r2SCAN with HSE06's shift gives glassy Zn23.1Ga15.3Hf5.2O56.4 (remark: a learned potential made the glass) a refractive index at 633 nm of 1.959.
r2SCAN with HSE06's shift gives amorphous Zn28Ga27In23Sn22 oxide (remark: a learned potential made the glass) a refractive index at 633 nm of 2.032.